DFT results

Crystal, Symmetry, Case, Functional, Remark, Result
In₃B₂P₂As₃, #44, -, MACE-MPA-0 (machine-learned potential), -, volume 21.4 Å³/atom
Cd2HgZn5S8, Cm, -, DFT (PBEsol), -, shear modulus (Hill average) 25.57 GPa; Young's modulus (Hill average) 68.41 GPa; Poisson's ratio (Hill average) 0.338
Ag3GaAl2, Pmmn, "(010) surface, 8.7 Å film", hybrid DFT (HSE06), -, work function 4.22 eV
LaYTe2O2, Aea2, -, DFT (r2SCAN), -, volume 22.3 Å³/atom
Ta₂Nb₄Si₅, #15, -, DFT (PBEsol), -, density of states within about 0.4 eV of the Fermi level 0.506 states/eV per atom
PdAu2Sn3, R-3c, "Ni substituting for Pd, 1 in 4", DFT (r2SCAN), -, density of states within about 0.4 eV of the Fermi level 0.361 states/eV per atom
CaIr₄Zn₈, #139, "neutral Ca_Ir, 26-atom simulation cell, with respect to the elemental phases", optB88-vdW, doubtful: it includes the strain energy of another functional's geometry, defect formation energy 1.56 eV
AgCuSn, F-43m, -, PET-MAD-S 1.6 (machine-learned potential), -, volume 19.2 Å³/atom
MnFeCo₂Ni₄, #123, "Al_Co (next to 4 Mn and 8 Ni), 1 out of 8", DFT (r2SCAN), -, lattice constant a 3.574 Å; lattice constant c 7.011 Å; mean distance from the doped site to its 12 nearest neighbours 2.550 Å; change in volume per atom 0.651 %
Mg3PtAl3Ge2, P-62m, "(10-10) surface, 5.8 Å film", DFT (r2SCAN), -, theoretical band gap 0.00 eV
Rh₃Cu₄(110) slab, #139, film 7.5 angstroms in thickness, DFT (r2SCAN), -, density of states within about 0.2 eV of the Fermi level 1.283 states/eV per atom
GaAlSb₂, #31, -, DFT (PBEsol), -, mean electron mass 0.14 m_e
BaGe₇P₁₂, #148, "Te_P (site 1 of 2), 1 out of 24", DFT (r2SCAN), -, lattice constant a 12.85 Å; lattice constant c 9.355 Å; mean distance from the doped site to its 3 nearest neighbours 2.697 Å; change in volume per atom 1.662 %
Au₃Ag₄, #12, -, hybrid DFT (HSE06), doubtful: it includes the strain energy of another functional's geometry, energy of formation 0.00 eV/atom
MgHfSn₂, #166, -, PET-OMAD-S (machine-learned potential), -, energy of formation -0.23 eV/atom
ilmenite-type nickel titanate, -, "Al_Ti, 1 out of 8", PBEsol+DMFT, not the ground state, largest lasting moment of a d shell in the paramagnet 1.821 μB; largest instantaneous moment of a d shell 1.879 μB
Zn₂Al₇(10-10) slab, #162, film 8.5 angstroms in thickness, DFT (PBEsol), -, work function 3.93 eV
Ga₂AlAs₃, #119, "neutral Ga_Al, 30-site supercell", DFT (PBEsol), -, theoretical widest gap near the Fermi level 0.743 eV; theoretical gap between filled and empty levels 0.743 eV
Mn₃Ni₂, #123, -, PET-OMat-S (machine-learned potential), -, shear modulus (Hill average) 47.45 GPa; Young's modulus (Hill average) 126.6 GPa; elastic constant C11 149.4 GPa; elastic constant C12 125.0 GPa; elastic constant C13 111.0 GPa; elastic constant C33 149.9 GPa
double perovskite strontium aluminum tantalate, -, "Ca_Sr, 1 out of 8", DD-r2SCANH, -, theoretical widest gap near the Fermi level 6.327 eV; theoretical gap between filled and empty levels 6.327 eV
BaScP₂O₈, #164, "neutral Hᵢ, 36-site supercell", OFR2, -, density of states within about 0.4 eV of the Fermi level 0.574 states/eV per atom
ErNi2P2, I4/mmm, -, DFT (PBEsol), -, density of states within about 0.4 eV of the Fermi level 1.245 states/eV per atom; spin polarisation near the Fermi level -70.03 %; largest spin moment on one atom 2.540 μB
Zr₃NO(0001) slab, #148, film 10.4 angstroms in thickness, DFT (r2SCAN), -, surface energy 1.80 J/m2
IrPd₃(100) slab, #139, film 7.8 angstroms in thickness, hybrid DFT (HSE06), -, work function 5.26 eV